hydroxylated w-ZnO(0001) with a bridging OH coverage of 5.6 nm⁻², surface Zn atom (bonded to 4 O; 1.3 Å below the adsorbate-free surface's top heavy atom; Zn-O 1.96 to 2.02 Å; one of 2 alike) beside the adsorbed product of the step O-H* + O-GaMe2* → (O)2GaMe* + CH4 (earlier: GaMe3 binds at O-H and loses Me as CH4), surface coverage 0.92 nm⁻² | HSE06 ΔSCF on r²SCAN+rVV10 geometries (remark: its lab check passed, but had no case like this; the slab has an unscreened polarization field; the slab's own field lowers the top's lines by roughly 0.2 eV against the substrate's; the product may have lower forms) | Zn 2p3/2 core-level shift with respect to the substrate line -0.12 eV